compound  system  theory  remark  lower limit of log10 of the uptake rate on Mo(110) over that on SiO2 (250 °C)  upper limit of log10 of the uptake rate on Mo(110) over that on SiO2 (250 °C)
bare Mo(110) versus amorphous SiO2 with 4.1 OH per nm²  initial uptake of MoCl5 after the inhibitor butanoic acid (100 Pa; a full layer wherever it stays), precursor at 10 Pa  transition-state theory on rev-vdW-DF2//r2SCAN+rVV10 (no better than guessing on published processes)  this method missed its lab check on sticking probabilities; first steps on ideal surfaces, not a film's selectivity; one patch of a glass that a learned potential made; the limits are for a further step that takes 1 s or no time; the slab has a lower form; this approach missed its lab check on selectivity; uptake on SiO2 is rough  3.7  21.3